Calculated properties

Calculations on Ta_Ga in gallium(III) nitride (GaN) (charge +1, spin 1/2, about Cs symmetry, nucleus: Ga with 4 N at 1.93 to 1.97 Å, 3.19 Å from the atom with the most spin) with DD-PBE0 on HSE06 geometries yield a C_Q(⁶⁹Ga) of 11.8 MHz and a site spin magnetisation (Voronoi-cell integration) of 0.014 electrons.